Computed values

Task: estimate the rVV10 result for As₂SnSe₅ (P1).
Answer: mean atomic volume 30.8 Å^3/atom

Q: What does PET-MAD-S 1.6 (machine-learned potential) give for SrCuIn₃ (I4mm)?
A: The mean atomic volume is 24.8 Å^3/atom.